Simulation summary

| compound | symmetry | method | result |
|---|---|---|---|
| Li₈Ta₂O₉ | P1̄, No. 2 | r2SCAN meta-GGA | Bader partial charge averaged over Li sites 0.90 e; Bader partial charge averaged over Ta sites 2.96 e; Bader partial charge averaged over O sites -1.45 e |
| Ba₄GaGe₃ | Pmm2, No. 25 | r2SCAN meta-GGA | Bader partial charge averaged over Ba sites 1.14 e; Bader partial charge averaged over Ga sites -0.87 e; Bader partial charge averaged over Ge sites -1.23 e |
| CrMnAl₂ | P4mm, No. 99 | r2SCAN meta-GGA | Bader partial charge averaged over Cr sites -0.26 e; Bader partial charge averaged over Mn sites -0.49 e; Bader partial charge averaged over Al sites 0.37 e |
| CaYB₁₂ | Fm3̄m, No. 225 | r2SCAN meta-GGA | Bader partial charge averaged over Ca sites 1.54 e; Bader partial charge averaged over Y sites 1.98 e; Bader partial charge averaged over B sites -0.29 e |
| Ru₂AlGe | P4/mmm, No. 123 | r2SCAN meta-GGA | Bader partial charge averaged over Ru sites -1.23 e; Bader partial charge averaged over Al sites 2.06 e; Bader partial charge averaged over Ge sites 0.40 e |
| CrNi₅Rh₆ | Cmmm, No. 65 | r2SCAN meta-GGA | Bader partial charge averaged over Cr sites 0.99 e; Bader partial charge averaged over Ni sites 0.16 e; Bader partial charge averaged over Rh sites -0.30 e |
| RuRh₄Al₅ | P4/mmm, No. 123 | r2SCAN meta-GGA | Bader partial charge averaged over Ru sites -2.37 e; Bader partial charge averaged over Rh sites -2.02 e; Bader partial charge averaged over Al sites 2.09 e |
| NaAgSe | Pnma, No. 62 | r2SCAN meta-GGA | Bader partial charge averaged over Na sites 0.85 e; Bader partial charge averaged over Ag sites 0.18 e; Bader partial charge averaged over Se sites -1.03 e |
| Co2Ni6Ir | C2/m | r2SCAN meta-GGA | Bader partial charge averaged over Co sites 0.30 e; Bader partial charge averaged over Ni sites 0.01 e; Bader partial charge averaged over Ir sites -0.62 e |
| UGeS | P4/nmm, No. 129 | r2SCAN meta-GGA | Bader partial charge averaged over U sites 1.77 e; Bader partial charge averaged over Ge sites -0.54 e; Bader partial charge averaged over S sites -1.23 e |
| La3Pt7Ga4 | C2/m | r2SCAN meta-GGA | Bader partial charge averaged over La sites 1.64 e; Bader partial charge averaged over Pt sites -0.98 e; Bader partial charge averaged over Ga sites 0.48 e |
| Be₄B₆O₁₂Se | I4̄3m, No. 217 | r2SCAN meta-GGA | Bader partial charge averaged over Be sites 1.75 e; Bader partial charge averaged over B sites 2.44 e; Bader partial charge averaged over O sites -1.67 e; Bader partial charge averaged over Se sites -1.59 e |
| MgTi | P4/nmm, No. 129 | r2SCAN meta-GGA | Bader partial charge averaged over Mg sites 0.78 e |
| Cu₇O₄(TeO₄)₂(SO₄)₂ | P1̄, No. 2 | r2SCAN meta-GGA | Bader partial charge averaged over Cu sites 1.35 e; Bader partial charge averaged over Te sites 2.44 e; Bader partial charge averaged over S sites 4.08 e; Bader partial charge averaged over O sites -1.12 e |
| SrCa₄Mg₂ | Cmmm, No. 65 | r2SCAN meta-GGA | Bader partial charge averaged over Sr sites 1.13 e; Bader partial charge averaged over Mg sites -1.54 e |
| FeCo₇ | P4/mmm, No. 123 | r2SCAN meta-GGA | Bader partial charge averaged over Fe sites 0.28 e; Bader partial charge averaged over Co sites -0.04 e |
| HfTa2Nb3 | P4/mmm | r2SCAN meta-GGA | Bader partial charge averaged over Hf sites 0.64 e; Bader partial charge averaged over Ta sites -0.14 e; Bader partial charge averaged over Nb sites -0.12 e |
| MoCoNi | Imm2, No. 44 | r2SCAN meta-GGA | Bader partial charge averaged over Mo sites 0.55 e; Bader partial charge averaged over Co sites -0.21 e; Bader partial charge averaged over Ni sites -0.34 e |
| EuGd2O4 | Fd-3m | r2SCAN meta-GGA | Bader partial charge averaged over Eu sites 1.59 e; Bader partial charge averaged over Gd sites 2.09 e; Bader partial charge averaged over O sites -1.44 e |
| Ni₅SiTe₂ | I4/mmm, No. 139 | r2SCAN+rVV10 | Bader partial charge averaged over Ni sites -0.08 e; Bader partial charge averaged over Si sites 0.47 e; Bader partial charge averaged over Te sites -0.04 e |
| Ba2SnSe2S2 | P21/m | r2SCAN+rVV10 | Bader partial charge averaged over Ba sites 1.50 e; Bader partial charge averaged over Sn sites 1.37 e; Bader partial charge averaged over Se sites -1.05 e; Bader partial charge averaged over S sites -1.14 e |
| Cs2PbGeCl6 | Fm-3m | r2SCAN+rVV10 | Bader partial charge averaged over Cs sites 0.89 e; Bader partial charge averaged over Pb sites 1.29 e; Bader partial charge averaged over Ge sites 1.20 e; Bader partial charge averaged over Cl sites -0.71 e |
| Y6MgCu2 | Immm | r2SCAN meta-GGA | Bader partial charge averaged over Y sites 0.95 e; Bader partial charge averaged over Mg sites -1.60 e; Bader partial charge averaged over Cu sites -2.06 e |
| Cs₂LiBiCl₆ | Fm3̄m, No. 225 | r2SCAN+rVV10 | Bader partial charge averaged over Cs sites 0.88 e; Bader partial charge averaged over Li sites 0.92 e; Bader partial charge averaged over Bi sites 1.76 e; Bader partial charge averaged over Cl sites -0.74 e |